{"formula": "PbSnZnSe3", "sg": "P3m1", "xc": "DFT-r2SCAN", "remark": "doubtful: it relaxed to a cell whose proportions differ from the given one's by over 8%", "calculated band gap [eV]": 0.44}
{"formula": "Pb5Te2I6", "sg": "C2/m", "xc": "DFT (LDA)", "calculated band gap [eV]": 0.84}
{"formula": "C12H30I4N2", "sg": "C2/m", "case": "under 1.5 GPa", "xc": "HISS+SOC", "calculated band gap [eV]": 3.00}
{"formula": "MnCo3Al2Ga2", "sg": "P4/mmm", "case": "P4/mmm order with 25% unlike pairs", "xc": "PBEsol+DMFT", "calculated band gap [eV]": 0.00}